[B2GP-PLYP-D3(BJ)//ωB97X-D3(BJ)] the gas-phase dissociative ionization e⁻ + ZrCl(OH) → ZrCl + OH⁺ + 2 e⁻ (remark: not checked against measurements; a ground state's spin is unsure): thermochemical threshold at 0 K = 18.71 eV
[r2SCAN+rVV10] 180° wall with an (010) wall plane in the polar o-phase (Pca2_1) of ZrO2, with the tetragonal pattern kept and the polar layers shifted by half a cell, strained across the polar axis by 0% along a and -3% along b: mean Zr bond length in the bulk-like region of a domain = 2.149 Å, average zirconium bond length at the domain wall = 2.185 Å, mean bond length l_av of Zr at the top of the barrier to domain-wall motion = 2.232 Å